Formula; Space group; Theory; Remark; Energy of mixing from SiO2 and GeO2 in the P3221 structure [meV/atom]
Si2GeO6; C2; PBE+D3(BJ); doubtful: it includes the strain energy of another functional's geometry; 9.458